Computed values

BeGeSb2 (I-42d, tetragonal), p-type conduction
functional: r2SCAN + SOC
remark: The undoped crystal's own electrons and holes change the coefficient by 10 μV/K or more up to 10¹⁹ per cm³ at 300 K, up to 10¹⁹ at 600 K and up to 10²⁰ at 900 K, and the second set's often at heavier doping and lower temperature too. Those values hang on the gap, and on giving electrons and holes the same relaxation time. r2SCAN usually makes a gap too narrow. HSE06 gives these bands a gap of 0.36 eV
(PF/τ)_max (600 K, abs(S) ≥ 100 μV/K): 15 ×10¹⁰ W/(m K² s)
(PF/τ)_max (900 K, abs(S) ≥ 100 μV/K): 33 ×10¹⁰ W/(m K² s)

Na2Li(NH2)3 (P42/m, tetragonal)
functional: hybrid DFT (HSE06)
optical dielectric constant: 2.59
refr. index: 1.61
optical anisotropy Δn: 0.018
sub-gap reflectivity R: 0.055
optical polarizability: 8.65 Å³ per formula unit

Rb2MnS2 (Ibam, orthorhombic)
functional: r2SCAN+rVV10
remark: without LO-TO splitting
highest optical phonon frequency at Γ: 306 1/cm

Sr2NCl (R-3m, rhombohedral)
functional: DFT (r2SCAN)
strontium phonon band centre: 131 1/cm
nitrogen phonon band centre: 322 1/cm
chlorine phonon band centre: 142 1/cm

TeOF2 (P21, monoclinic)
functional: hybrid DFT (HSE06)
optical dielectric constant: 2.99
refr. index: 1.73
optical anisotropy Δn: 0.053
sub-gap reflectivity R: 0.071
optical polarizability: 5.84 Å³ per formula unit

C4H14F5N2Sc (Ibam, orthorhombic), p-type conduction
functional: r2SCAN + SOC
remark: The holes are so heavy that they may hop rather than move in bands, which the calculation assumes
(S²σ/τ)_max at T = 300 K: 12 ×10¹⁰ W/(m K² s)
(S²σ/τ)_max at T = 600 K: 13 ×10¹⁰ W/(m K² s)
(S²σ/τ)_max at T = 900 K: 13 ×10¹⁰ W/(m K² s)

SrCaZnSbP (Cmc21), electrons
functional: HSE06 + SOC
Seebeck coefficient S at T = 300 K and doping concentration 1e+18 cm⁻³: -484 uV/K
Seebeck coefficient S at T = 300 K and doping concentration 1e+19 cm⁻³: -290 uV/K
Seebeck coefficient S at T = 300 K and doping concentration 1e+20 cm⁻³: -115 uV/K
Seebeck coefficient S at T = 300 K and doping concentration 1e+21 cm⁻³: -16 uV/K

Ti2CdC (P63/mmc, hexagonal)
functional: DFT (r2SCAN)
average on-site harmonic force constant for titanium: 227 N/m
average on-site harmonic force constant for cadmium: 66 N/m
average on-site harmonic force constant for carbon: 252 N/m